Computed values

Compound; Symmetry; Functional; Result
dolomite-type barium titanium borate; -; hybrid DFT (HSE06); calculated min. direct gap 4.24 eV
cubic HfAuAl; F-43m; DFT (r2SCAN); calculated band gap 0.81 eV